Computed values

Task: estimate the RPBE//rev-vdW-DF2 result for N2O* on Ir(111) at an EtCp precoverage of 1.9 nm⁻² (1.61 nm² cell) (remark: the same calculation in rev-vdW-DF2 missed its lab check on clean surfaces; the clean surface's cell may differ in width).
Answer: change in E_ads with respect to the pristine surface (positive = less strongly bound) -0.08 eV

Q: What does rev-vdW-DF2 give for Rh(C2H4)2(acac) adsorbed on Rh(111) precovered with 1.3 acac per nm² (1.57 nm² cell, acac: acetylacetonate) (remark: this method missed its lab check on clean surfaces; it may split as it lands)?
A: The change in E_ads with respect to the pristine surface (positive = less strongly bound) is 0.16 eV.

Task: estimate the r2SCAN+rVV10//rev-vdW-DF2 result for MoOF4 adsorbed on CH3-precovered Mo(110) with 7.1 CH3 per nm² (1.12 nm² cell) (remark: the same calculation in rev-vdW-DF2 missed its lab check on clean surfaces; the layer rearranges into a higher form than its reference, and a lower one may exist; it may split as it lands).
Answer: change in E_ads with respect to the pristine surface (positive = less strongly bound) 1.70 eV

Q: What does optB88-vdW//rev-vdW-DF2 give for CH2CH2OH on the (0001) face of ruthenium precovered by 1,3-cyclohexadiene at 1.9 per nm² (1.59 nm² cell, chd: 1,3-cyclohexadiene) (remark: the same calculation in rev-vdW-DF2 missed its lab check on clean surfaces; the clean surface's cell may differ in width)?
A: The change in E_ads with respect to the pristine surface (positive = less strongly bound) is 0.16 eV.

Task: estimate the rev-vdW-DF2 result for Si3H8 adsorbed on Si-terminated CoSi2(111) precovered with 2.7 Me-amd per nm² (1.49 nm² cell, Me-amd: N,N'-dimethylacetamidinate) (remark: this method missed its lab check on clean surfaces; the layer has a lower arrangement that the search missed; the clean surface's cell may differ in width).
Answer: change in E_ads with respect to the pristine surface (positive = less strongly bound) 0.02 eV